Relaxed structures from a DFT study of these cases:
- Ca on Ga's site with added H near the interface of Al2O3 on GaN(0001)
- Ca on Ga's site near the interface of Al2O3 on GaN(0001)

They can include metastable forms and reference structures, such as a clean host or a free molecule. Learned potentials proposed many of the starting structures, and made any amorphous part.

A periodic cell (Al52CaGa74H5N75O79, charge +2), relaxed in r2SCAN:
286
Lattice="11.4785 0 0 -0.4415 11.47 0 -0.3313 -0.3754 23.6772" pbc="T T T"
N 7.853 5.497 0.033
N 0.789 10.086 0.031
N 8.729 2.462 0.098
N 2.523 4.006 0.05
N 10.944 4.787 0.098
N 6.954 8.552 0.142
N 6.53 0.172 0.213
N 0.328 1.687 0.173
N 4.745 6.263 0.161
N 1.68 7.061 0.235
N 3.9 9.364 0.179
N 10.038 7.833 0.289
N 9.147 10.893 0.28
Ga 5.151 1.483 0.651
Ga 2.154 2.198 0.663
Ga 10.466 3.015 0.735
Ga 7.344 3.739 0.656
Ga 4.302 4.468 0.728
Ga 2.54 10.626 0.724
Ga 8.286 0.738 0.823
Ga 1.217 5.239 0.765
Ga 9.57 6.002 0.778
Ga 6.548 6.75 0.757
Ga 3.477 7.572 0.795
Ga 0.338 8.354 0.812
Ga 5.663 9.829 0.807
Ga 10.962 11.336 0.777
Ga 8.673 9.084 0.86
N 5.178 1.44 2.647
N 2.113 2.204 2.639
N 10.491 2.978 2.692
N 7.387 3.727 2.662
N 4.303 4.487 2.697
N 1.224 5.255 2.715
N 9.605 6.008 2.731
N 6.525 6.784 2.721
N 3.438 7.558 2.734
N 5.646 9.855 2.748
N 2.535 10.618 2.696
N 10.948 11.375 2.732
N 8.272 0.698 2.754
N 0.352 8.323 2.752
N 8.711 9.085 2.782
Ga 6.498 0.184 3.35
Ga 3.427 0.935 3.315
Ga 0.355 1.716 3.303
Ga 8.723 2.485 3.345
Ga 5.635 3.21 3.314
Ga 2.547 3.971 3.335
Ga 7.836 5.493 3.34
Ga 4.761 6.267 3.34
Ga 3.869 9.349 3.348
Ga 9.155 10.878 3.34
Ga 10.94 4.75 3.359
Ga 1.677 7.03 3.359
Ga 10.049 7.795 3.351
Ga 6.95 8.563 3.387
Ga 0.797 10.1 3.381
N 6.506 0.179 5.305
N 3.416 0.94 5.273
N 0.345 1.727 5.26
N 8.737 2.466 5.308
N 5.637 3.217 5.278
N 2.54 3.975 5.3
N 10.94 4.753 5.318
N 7.84 5.507 5.294
N 4.756 6.284 5.298
N 1.675 7.02 5.302
N 10.039 7.793 5.293
N 6.961 8.58 5.334
N 3.867 9.345 5.298
N 0.762 10.103 5.344
N 9.139 10.87 5.292
Ga 11.327 -0.046 5.807
Ga 8.272 0.684 5.937
Ga 5.172 1.445 5.938
Ga 7.397 3.733 5.934
Ga 4.311 4.496 5.912
Ga 9.598 6.018 5.945
Ga 6.525 6.788 5.936
Ga 3.427 7.563 5.934
Ga 0.327 8.276 5.939
Ga 8.743 9.077 5.941
Ga 5.629 9.864 5.943
Ga 2.102 2.198 5.953
Ga 10.5 2.977 5.955
Ga 1.224 5.25 5.966
Ga 2.554 10.629 5.954
H 0.446 11.321 7.659
N -0.1 0.078 7.801
N 0.291 8.022 7.822
N 8.331 0.654 7.897
N 5.197 1.453 7.886
N 2.107 2.18 7.929
N 10.502 2.985 7.921
N 7.411 3.72 7.883
N 4.323 4.508 7.859
N 1.231 5.187 7.941
N 9.566 5.971 7.897
N 6.549 6.808 7.883
N 3.428 7.568 7.893
N 8.805 9.077 7.902
N 5.668 9.87 7.893
N 2.623 10.659 7.863
Ga 6.531 0.197 8.539
Ga 8.739 2.451 8.532
Ga 5.643 3.228 8.496
Ga 2.603 3.948 8.547
Ga 4.779 6.298 8.483
Ga 1.698 6.961 8.549
Ga 7.004 8.602 8.506
Ga 3.892 9.372 8.517
Ga 3.454 0.907 8.587
Ga 0.342 1.79 8.647
Ga 10.9 4.758 8.575
Ga 7.823 5.499 8.556
Ga 10.051 7.703 8.572
Ga 9.2 10.855 8.559
Ca 0.814 9.825 8.931
N 5.641 3.251 10.416
N 4.795 6.322 10.405
N 7.021 8.665 10.436
N 6.512 0.243 10.485
N 8.752 2.444 10.467
N 2.615 3.97 10.507
N 10.885 4.745 10.548
N 7.821 5.523 10.517
N 10.101 7.744 10.542
N 3.847 9.382 10.476
N 9.283 10.876 10.497
N 3.404 0.903 10.556
N 0.357 1.644 10.632
N 1.699 7.036 10.556
Ga 1.233 5.207 11.019
Ga 5.656 9.918 11.047
Ga 7.398 3.71 11.054
Ga 4.395 4.555 11.072
Ga 6.528 6.867 11.075
Ga 3.5 7.585 11.09
Ga 8.807 9.103 11.103
N 0.826 9.985 11.116
Ga 8.301 0.664 11.162
Ga 5.168 1.519 11.164
Ga 2.148 2.212 11.233
Ga 10.471 2.942 11.159
Ga 9.536 6.008 11.29
Ga -0.092 -0.136 11.418
Ga 0.333 8.152 11.429
Ga 2.611 10.624 11.369
H 8.397 0.547 12.69
O 1.094 5.035 12.846
O 6.63 7.394 12.828
O 4.828 1.927 12.927
O 7.329 3.352 12.867
O 4.8 4.771 12.905
O 3.916 7.507 12.883
O 9.131 8.977 12.93
O 5.375 9.987 12.862
O 1.839 2.451 13.06
O 10.392 2.998 13.082
O 9.063 6.137 13.143
O -0.267 10.8 13.215
O 2.627 10.873 13.218
O 0.229 7.82 13.278
Al 5.612 3.298 13.747
Al 8.183 7.687 13.679
Al 0.497 3.595 13.807
Al 5.342 8.368 13.813
Al 8.722 2.904 13.905
Al 4.067 6.058 13.911
Al 0.864 6.346 14.013
Al 4.259 10.875 13.963
Al 10.582 9.202 14.174
Al 1.182 11.174 14.436
Al 2.824 2.423 14.566
O 8.645 1.323 14.747
O -0.283 5.204 14.846
O 2.481 6.167 14.756
Al 9.353 5.734 14.937
O 6.995 8.625 14.853
O 5.52 0.506 15.033
O 4.127 3.598 14.996
O 4.333 9.415 14.988
O 5.12 6.85 15.053
O 9.644 7.639 15.119
O 0.415 0.795 15.248
O 6.661 2.988 15.223
O 8.973 4.022 15.192
O 3.003 0.795 15.309
O 0.714 9.622 15.27
O 9.443 10.265 15.263
Al 10.139 0.53 15.411
O 1.351 3.165 15.363
Al 7.02 1.191 15.61
O 7.555 5.956 15.673
Al 7.952 9.656 15.966
Al 6.517 7.325 16.14
Al 7.454 4.236 16.293
Al 4.484 0.87 16.528
Al 2.476 6.524 16.49
O 7.235 11.108 16.57
Al 0.625 2.03 16.677
Al 4.333 3.977 16.731
Al -0.112 5.127 16.652
Al 4.108 9.183 16.678
O 10.303 1.544 16.841
O 0.761 6.631 16.759
O 2.642 8.233 16.841
Al 0.974 9.004 16.903
O 9.763 5.838 16.977
Al 9.6 7.618 17.05
O 7.958 8.286 17.102
O 6.142 1.471 17.221
O 3.803 2.395 17.304
O 5.91 4.545 17.361
O 3.201 5.221 17.418
O 5.341 8.055 17.358
O 10.751 8.901 17.449
O 0.094 3.639 17.535
O 3.989 10.772 17.471
O 8.487 3.849 17.782
Al 7.114 0.374 18.093
Al 9.484 2.463 18.063
O 1.497 1.428 18.159
O 1.545 9.836 18.47
Al 9.054 5.373 18.716
O 8.466 1.18 18.781
Al 3.294 2.329 18.994
O 9.679 7.219 19.02
Al 5.07 7.679 19.07
Al 10.271 9.328 19.122
Al 1.532 -0.026 19.197
Al 5.883 4.645 19.192
O 5.898 10.791 19.264
O -0.634 11.041 19.297
Al 0.309 3.472 19.389
O 2.143 3.688 19.403
Al 2.911 5.338 19.376
O 4.635 6.014 19.421
O 1.639 6.65 19.419
O 3.743 8.812 19.434
O 8.681 10.133 19.369
Al 4.088 10.652 19.372
O 10.534 2.22 19.493
O 10.686 4.961 19.494
O 3.39 0.599 19.601
Al 9.858 0.51 19.686
O 4.815 3.272 19.672
O 7.519 5.219 19.709
Al 1.935 8.45 19.653
Al -0.216 6.679 19.84
O 6.5 8.093 19.94
Al 7.111 9.688 19.867
O 0.1 8.514 20.091
O 1.575 -0.289 21.132
O 6.718 2.068 21.343
O 0.518 3.604 21.313
O 3.021 5.169 21.304
O 3.974 10.622 21.328
O 9.325 0.638 21.417
O 3.402 2.286 21.539
Al 5.234 2.937 21.536
O 5.794 4.769 21.535
O 2.031 8.637 21.473
O 8.941 3.859 21.573
Al 7.588 5.135 21.638
O 10.786 6.332 21.576
O 7.232 9.761 21.639
Al 3.159 0.456 21.659
O 8.015 6.92 21.73
O 4.827 7.642 21.741
O 10.017 9.269 21.747
Al 2.227 3.648 21.823
Al 0.468 9.588 21.756
Al 8.336 2.135 21.883
Al 10.592 4.522 21.88
Al 6.625 8.069 21.877
Al 4.471 5.899 21.971
Al 3.659 9 21.996
Al 9.619 7.533 22.138
Al 8.756 10.483 22.133
H -0.027 1.287 22.828
H 6.23 -0.234 22.868
H 1.348 6.715 22.892
N 3.086 0.509 23.638
N 5.253 2.863 23.641

A periodic cell (Al52CaGa74H5N75O79, charge +2), relaxed in r2SCAN:
286
Lattice="11.4785 0 0 -0.4415 11.47 0 -0.3313 -0.3754 23.6772" pbc="T T T"
N 2.528 4.004 0.049
N 7.859 5.495 0.034
N 0.795 10.084 0.03
N 8.738 2.458 0.103
N 10.949 4.783 0.102
N 6.964 8.549 0.141
N 6.543 0.171 0.211
N 0.333 1.684 0.171
N 4.753 6.259 0.157
N 1.684 7.058 0.233
N 3.907 9.362 0.178
N 10.042 7.832 0.29
N 9.154 10.89 0.277
Ga 5.162 1.482 0.642
Ga 2.155 2.197 0.663
Ga 10.474 3.009 0.744
Ga 7.352 3.737 0.657
Ga 4.307 4.466 0.725
Ga 2.544 10.624 0.721
Ga 8.299 0.733 0.833
Ga 1.222 5.236 0.765
Ga 9.576 6 0.781
Ga 6.555 6.749 0.757
Ga 3.482 7.566 0.786
Ga 0.342 8.353 0.812
Ga 5.674 9.828 0.798
Ga 10.966 11.335 0.778
Ga 8.681 9.085 0.867
N 5.197 1.441 2.636
N 2.111 2.203 2.638
N 10.504 2.967 2.702
N 7.399 3.725 2.662
N 4.309 4.484 2.694
N 1.229 5.252 2.714
N 9.614 6.005 2.734
N 6.533 6.784 2.721
N 3.443 7.549 2.725
N 5.661 9.853 2.739
N 2.546 10.617 2.698
N 10.958 11.37 2.727
N 8.289 0.69 2.764
N 0.357 8.321 2.752
N 8.723 9.088 2.789
Ga 6.513 0.181 3.347
Ga 3.441 0.947 3.286
Ga 0.36 1.695 3.333
Ga 5.646 3.211 3.31
Ga 2.551 3.968 3.334
Ga 7.844 5.492 3.342
Ga 4.768 6.262 3.337
Ga 3.888 9.337 3.316
Ga 8.733 2.48 3.353
Ga 10.947 4.741 3.364
Ga 1.681 7.027 3.355
Ga 10.054 7.793 3.356
Ga 6.964 8.562 3.389
Ga 0.795 10.101 3.38
Ga 9.181 10.878 3.376
N 3.441 0.959 5.244
N 6.517 0.176 5.302
N 0.357 1.694 5.289
N 8.744 2.463 5.312
N 5.648 3.224 5.274
N 2.545 3.972 5.298
N 10.943 4.74 5.322
N 7.845 5.509 5.294
N 4.761 6.282 5.296
N 1.679 7.012 5.297
N 10.046 7.792 5.298
N 6.971 8.581 5.337
N 3.899 9.323 5.272
N 0.802 10.091 5.343
N 9.182 10.871 5.322
Ga 2.612 10.63 5.797
Ga 8.29 0.676 5.945
Ga 5.194 1.455 5.926
Ga 7.408 3.734 5.935
Ga 4.314 4.495 5.911
Ga 9.605 6.013 5.945
Ga 6.529 6.789 5.936
Ga 3.427 7.552 5.922
Ga 0.336 8.272 5.934
Ga 5.644 9.864 5.939
Ga 11.38 -0.076 5.976
Ga 2.107 2.196 5.954
Ga 10.511 2.955 5.968
Ga 1.224 5.244 5.966
Ga 8.752 9.084 5.956
H 1.65 11 7.668
N 0.269 8.017 7.816
N 2.635 10.75 7.785
N 11.348 -0.018 7.888
N 8.27 0.666 7.899
N 5.2 1.478 7.876
N 2.103 2.184 7.928
N 10.51 2.957 7.929
N 7.411 3.731 7.883
N 4.309 4.514 7.858
N 1.218 5.194 7.94
N 9.561 5.96 7.896
N 6.529 6.814 7.883
N 3.398 7.572 7.884
N 8.767 9.083 7.916
N 5.598 9.882 7.895
Ga 6.506 0.205 8.544
Ga 8.734 2.447 8.53
Ga 5.647 3.251 8.496
Ga 2.581 3.956 8.545
Ga 4.762 6.301 8.481
Ga 6.972 8.616 8.506
Ga 3.853 9.338 8.532
Ga 3.49 1.016 8.61
Ga 0.333 1.672 8.622
Ga 10.894 4.735 8.573
Ga 7.813 5.508 8.555
Ga 1.668 6.969 8.558
Ga 10.014 7.7 8.563
Ga 9.188 10.903 8.551
Ca 0.622 9.848 8.938
N 5.63 3.257 10.418
N 4.774 6.33 10.403
N 6.99 8.671 10.436
N 6.484 0.248 10.489
N 8.737 2.447 10.468
N 2.602 3.974 10.505
N 10.871 4.746 10.548
N 7.807 5.532 10.516
N 10.085 7.755 10.536
N 3.811 9.392 10.468
N 9.244 10.883 10.518
N 3.394 0.913 10.554
N 0.344 1.638 10.638
N 1.68 7.037 10.56
Ga 1.217 5.206 11.019
Ga 5.632 9.924 11.045
Ga 10.464 2.937 11.148
Ga 7.39 3.717 11.054
Ga 4.38 4.561 11.071
Ga 6.51 6.872 11.073
Ga 3.479 7.587 11.093
Ga 8.78 9.111 11.102
N 0.799 9.996 11.118
Ga 8.276 0.669 11.168
Ga 5.159 1.529 11.177
Ga 2.122 2.218 11.228
Ga 9.524 6.012 11.285
Ga -0.126 -0.124 11.428
Ga 0.317 8.156 11.43
Ga 2.579 10.633 11.359
H 8.334 0.58 12.701
O 1.087 5.034 12.847
O 6.615 7.395 12.828
O 4.81 1.938 12.936
O 7.319 3.361 12.869
O 4.789 4.778 12.903
O 3.901 7.511 12.883
O 9.119 8.973 12.929
O 5.35 9.987 12.858
O 1.834 2.452 13.058
O 10.385 2.997 13.079
O 9.054 6.139 13.14
O -0.278 10.796 13.221
O 2.612 10.879 13.208
O 0.219 7.819 13.277
Al 8.17 7.686 13.677
Al 5.606 3.308 13.75
Al 0.491 3.59 13.805
Al 5.329 8.372 13.813
Al 8.718 2.905 13.901
Al 4.056 6.062 13.912
Al 0.856 6.345 14.012
Al 4.242 10.88 13.964
Al 10.57 9.197 14.175
Al 1.174 11.171 14.435
Al 2.826 2.423 14.559
O 8.643 1.326 14.751
O -0.289 5.206 14.849
O 2.471 6.168 14.758
Al 9.347 5.735 14.934
O 6.985 8.628 14.853
O 5.519 0.504 15.031
O 4.122 3.605 14.996
O 4.319 9.418 14.988
O 5.109 6.854 15.052
O 9.639 7.64 15.12
O 0.411 0.794 15.249
O 6.654 2.989 15.225
O 8.967 4.023 15.189
O 3.005 0.791 15.303
O 0.711 9.62 15.27
O 9.437 10.265 15.264
Al 10.134 0.53 15.413
O 1.35 3.161 15.36
Al 7.017 1.193 15.609
O 7.548 5.958 15.668
Al 7.946 9.655 15.966
Al 6.51 7.325 16.138
Al 7.452 4.238 16.291
Al 4.483 0.869 16.527
Al 2.468 6.522 16.493
O 7.232 11.109 16.57
Al 0.624 2.032 16.676
Al 4.331 3.978 16.732
Al -0.119 5.128 16.654
Al 4.102 9.182 16.678
O 10.302 1.546 16.841
O 0.755 6.63 16.768
O 2.637 8.231 16.844
Al 0.97 9.004 16.904
O 9.756 5.839 16.978
Al 9.596 7.619 17.051
O 7.953 8.286 17.101
O 6.14 1.471 17.222
O 3.801 2.395 17.302
O 5.909 4.547 17.361
O 3.199 5.221 17.42
O 5.337 8.055 17.357
O 0.096 3.64 17.534
O 10.748 8.902 17.45
O 3.988 10.772 17.471
O 8.485 3.848 17.78
Al 7.113 0.374 18.093
Al 9.481 2.462 18.064
O 1.496 1.427 18.158
O 1.545 9.835 18.47
Al 9.054 5.373 18.715
O 8.465 1.179 18.782
Al 3.296 2.328 18.994
O 9.679 7.22 19.022
Al 5.071 7.678 19.07
Al 10.271 9.327 19.124
Al 1.533 -0.026 19.197
Al 5.885 4.644 19.192
O 5.898 10.79 19.263
O -0.633 11.039 19.3
Al 0.31 3.472 19.388
O 2.145 3.686 19.405
Al 2.912 5.337 19.376
O 4.636 6.013 19.423
O 1.641 6.648 19.421
O 3.744 8.811 19.435
O 8.681 10.132 19.369
Al 4.088 10.652 19.371
O 10.534 2.22 19.492
O 10.687 4.962 19.491
O 3.39 0.598 19.6
Al 9.859 0.51 19.685
O 4.818 3.269 19.672
O 7.521 5.217 19.709
Al 1.936 8.449 19.653
Al -0.215 6.677 19.84
O 6.502 8.092 19.938
Al 7.112 9.687 19.866
O 0.102 8.512 20.09
O 1.577 -0.289 21.133
O 6.724 2.065 21.345
O 0.52 3.603 21.313
O 3.024 5.167 21.304
O 3.976 10.621 21.328
O 9.329 0.636 21.418
O 3.406 2.284 21.54
Al 5.24 2.935 21.536
O 5.799 4.767 21.533
O 2.034 8.636 21.473
O 8.945 3.856 21.575
Al 7.593 5.132 21.637
O 10.789 6.328 21.577
O 7.234 9.759 21.638
Al 3.161 0.455 21.659
O 8.02 6.917 21.728
O 4.831 7.641 21.741
O 10.02 9.266 21.747
Al 2.23 3.647 21.82
Al 0.471 9.586 21.756
Al 8.342 2.132 21.887
Al 10.595 4.519 21.884
Al 6.631 8.066 21.875
Al 4.476 5.897 21.967
Al 3.663 8.999 21.994
Al 9.622 7.53 22.139
Al 8.759 10.48 22.132
H -0.027 1.286 22.826
H 6.251 -0.232 22.867
H 1.346 6.711 22.889
N 3.092 0.508 23.64
N 5.261 2.863 23.638

A periodic cell (Al52CaGa74H5N75O79, charge +2), relaxed in r2SCAN:
286
Lattice="11.4785 0 0 -0.4415 11.47 0 -0.3313 -0.3754 23.6772" pbc="T T T"
N 7.862 5.503 0.031
N 0.797 10.091 0.032
N 8.742 2.465 0.094
N 2.527 4.012 0.059
N 10.952 4.792 0.098
N 6.966 8.554 0.14
N 6.544 0.177 0.212
N 0.336 1.69 0.174
N 4.753 6.269 0.153
N 1.686 7.069 0.241
N 3.908 9.37 0.178
N 10.049 7.838 0.29
N 9.16 10.893 0.277
Ga 5.163 1.488 0.643
Ga 7.358 3.744 0.646
Ga 2.159 2.203 0.666
Ga 10.477 3.018 0.737
Ga 4.307 4.478 0.722
Ga 2.545 10.63 0.725
Ga 8.305 0.741 0.821
Ga 1.221 5.248 0.768
Ga 9.579 6.008 0.778
Ga 6.555 6.754 0.753
Ga 3.485 7.577 0.791
Ga 0.345 8.365 0.821
Ga 5.674 9.831 0.797
Ga 10.972 11.34 0.782
Ga 8.684 9.089 0.863
N 5.201 1.447 2.645
N 2.117 2.212 2.641
N 10.509 2.979 2.698
N 7.41 3.734 2.653
N 4.308 4.499 2.691
N 1.233 5.265 2.718
N 9.62 6.014 2.733
N 6.537 6.787 2.719
N 3.448 7.565 2.732
N 5.661 9.853 2.738
N 2.547 10.624 2.703
N 10.969 11.376 2.735
N 8.301 0.699 2.752
N 0.365 8.338 2.766
N 8.728 9.092 2.785
Ga 6.528 0.178 3.324
Ga 3.438 0.948 3.293
Ga 0.364 1.708 3.328
Ga 8.74 2.487 3.345
Ga 5.653 3.232 3.28
Ga 2.553 3.979 3.333
Ga 7.852 5.5 3.338
Ga 4.77 6.277 3.338
Ga 3.886 9.355 3.342
Ga 10.951 4.753 3.365
Ga 1.688 7.04 3.363
Ga 10.061 7.802 3.357
Ga 6.968 8.566 3.385
Ga 0.808 10.114 3.412
Ga 9.187 10.882 3.366
N 5.661 3.263 5.248
N 6.541 0.175 5.279
N 3.449 0.973 5.254
N 0.362 1.717 5.282
N 8.751 2.469 5.307
N 2.546 3.984 5.3
N 10.95 4.756 5.323
N 7.855 5.515 5.293
N 4.764 6.295 5.298
N 1.69 7.026 5.306
N 10.055 7.798 5.299
N 6.981 8.581 5.331
N 3.893 9.353 5.294
N 9.184 10.874 5.309
N 0.804 10.109 5.387
Ga 5.235 1.489 5.795
Ga 8.305 0.68 5.941
Ga 7.421 3.743 5.928
Ga 4.312 4.511 5.902
Ga 6.537 6.792 5.935
Ga 3.438 7.576 5.939
Ga 5.657 9.865 5.941
Ga 2.604 10.662 5.931
Ga 11.368 -0.045 5.968
Ga 2.112 2.206 5.952
Ga 10.514 2.974 5.965
Ga 1.23 5.259 5.977
Ga 9.61 6.024 5.955
Ga 0.338 8.271 5.952
Ga 8.76 9.089 5.957
H 4.675 0.528 7.631
N 5.255 1.385 7.806
N 0.292 8.028 7.837
N 2.851 10.768 7.829
N 11.265 0.072 7.861
N 8.306 0.67 7.893
N 2.069 2.212 7.931
N 10.492 2.998 7.924
N 7.383 3.699 7.878
N 4.306 4.492 7.853
N 1.228 5.212 7.948
N 9.56 5.971 7.903
N 6.543 6.791 7.881
N 3.432 7.582 7.895
N 8.798 9.075 7.913
N 5.707 9.857 7.894
Ga 8.738 2.446 8.535
Ga 5.62 3.243 8.497
Ga 4.772 6.294 8.484
Ga 7.023 8.576 8.515
Ga 3.938 9.364 8.546
Ga 6.612 0.147 8.581
Ga 0.287 1.713 8.639
Ga 2.573 3.97 8.563
Ga 10.902 4.761 8.585
Ga 7.82 5.488 8.559
Ga 1.693 6.995 8.579
Ga 10.058 7.717 8.588
Ca 0.83 10.039 8.602
Ga 9.202 10.883 8.575
Ga 3.226 0.952 8.741
N 5.622 3.222 10.401
N 4.786 6.302 10.403
N 7.006 8.643 10.441
N 6.499 0.227 10.501
N 8.739 2.432 10.47
N 2.601 3.958 10.519
N 7.807 5.505 10.516
N 10.076 7.725 10.545
N 3.856 9.367 10.487
N 9.234 10.871 10.526
N 3.374 0.909 10.62
N 0.344 1.635 10.641
N 10.875 4.736 10.553
N 1.702 7.012 10.562
N 0.811 9.978 10.865
Ga 1.218 5.206 11.028
Ga 7.387 3.695 11.053
Ga 4.379 4.54 11.077
Ga 6.516 6.85 11.084
Ga 3.492 7.57 11.096
Ga 8.79 9.094 11.106
Ga 5.65 9.896 11.072
Ga 8.295 0.655 11.192
Ga 5.164 1.5 11.181
Ga 10.463 2.927 11.162
Ga 2.102 2.223 11.282
Ga 9.525 6.002 11.295
Ga 0.335 8.199 11.341
Ga 2.545 10.569 11.336
Ga -0.521 11.276 11.377
H 8.327 0.584 12.722
O 6.609 7.381 12.835
O 4.833 1.923 12.928
O 7.314 3.358 12.867
O 4.781 4.765 12.904
O 1.088 5.034 12.851
O 3.9 7.489 12.887
O 9.1 8.966 12.93
O 5.36 9.975 12.879
O 1.816 2.467 13.101
O 10.374 3.005 13.084
O 9.04 6.124 13.141
O 0.222 7.843 13.224
O -0.283 10.782 13.189
O 2.593 10.854 13.186
Al 8.164 7.676 13.683
Al 5.598 3.298 13.751
Al 0.468 3.614 13.826
Al 5.32 8.353 13.822
Al 8.708 2.899 13.904
Al 4.036 6.045 13.925
Al 0.84 6.371 13.983
Al 4.219 10.861 13.96
Al 10.574 9.213 14.128
Al 1.145 11.177 14.391
Al 2.787 2.439 14.614
O 8.636 1.32 14.751
O -0.302 5.215 14.832
O 2.443 6.185 14.766
Al 9.334 5.728 14.933
O 6.975 8.613 14.86
O 5.507 0.485 15.026
O 4.105 3.615 14.997
O 4.291 9.399 14.987
O 5.1 6.836 15.058
O 9.641 7.623 15.112
O 0.402 0.806 15.234
O 6.647 2.981 15.224
O 8.971 4.009 15.199
O 2.993 0.791 15.294
O 0.709 9.639 15.26
O 9.432 10.248 15.253
Al 10.128 0.509 15.399
O 1.314 3.186 15.403
Al 7.008 1.175 15.604
O 7.538 5.941 15.658
Al 7.944 9.642 15.968
Al 6.506 7.31 16.141
Al 7.453 4.224 16.298
Al 4.476 0.857 16.519
Al 2.431 6.506 16.511
Al -0.148 5.07 16.64
O 7.229 11.098 16.57
Al 0.592 1.996 16.682
Al 4.337 3.981 16.734
Al 4.079 9.164 16.678
O 0.742 6.528 16.847
O 10.288 1.469 16.864
O 2.595 8.226 16.853
Al 0.975 9.088 16.908
O 9.739 5.824 16.974
Al 9.615 7.609 17.035
O 7.962 8.268 17.099
O 6.13 1.458 17.215
O 3.796 2.393 17.288
O 5.913 4.543 17.366
O 3.217 5.224 17.426
O 5.326 8.047 17.355
O 10.763 8.9 17.445
O -0.012 3.579 17.545
O 3.971 10.761 17.465
O 8.481 3.834 17.788
Al 7.118 0.379 18.091
Al 9.514 2.466 18.06
O 1.493 1.425 18.159
O 1.553 9.862 18.482
Al 9.054 5.369 18.709
O 8.462 1.191 18.786
Al 3.279 2.33 18.975
O 9.692 7.222 19.014
Al 5.069 7.68 19.071
Al 10.265 9.314 19.12
Al 1.523 -0.015 19.217
Al 5.884 4.646 19.194
O 5.892 10.795 19.258
O -0.638 11.029 19.308
Al 0.298 3.462 19.401
O 2.127 3.69 19.379
Al 2.914 5.334 19.375
O 4.639 6.017 19.436
O 1.655 6.651 19.443
O 3.743 8.815 19.434
O 8.675 10.129 19.361
Al 4.081 10.657 19.363
O 10.535 2.204 19.518
O 10.685 4.957 19.502
O 3.389 0.61 19.604
Al 9.849 0.501 19.681
O 4.803 3.277 19.667
O 7.521 5.223 19.707
Al 1.937 8.452 19.651
Al -0.203 6.675 19.828
O 6.5 8.096 19.938
Al 7.105 9.694 19.864
O 0.107 8.514 20.086
O 1.574 -0.276 21.142
O 6.719 2.074 21.346
O 0.524 3.603 21.319
O 3.028 5.157 21.304
O 3.976 10.629 21.326
O 9.32 0.633 21.416
Al 5.233 2.942 21.529
O 5.8 4.77 21.533
O 2.034 8.648 21.474
O 3.405 2.291 21.55
O 8.946 3.862 21.573
Al 7.595 5.138 21.631
O 10.797 6.335 21.573
O 7.234 9.763 21.637
Al 3.163 0.463 21.659
O 8.024 6.923 21.727
O 4.831 7.649 21.742
O 10.023 9.269 21.745
Al 2.229 3.649 21.835
Al 0.47 9.592 21.753
Al 8.342 2.136 21.875
Al 10.597 4.527 21.875
Al 6.632 8.07 21.872
Al 4.476 5.903 21.958
Al 3.663 9.007 21.992
Al 9.629 7.534 22.136
Al 8.76 10.481 22.131
H -0.021 1.288 22.829
H 6.247 -0.227 22.867
H 1.345 6.726 22.897
N 3.095 0.514 23.644
N 5.261 2.87 23.643
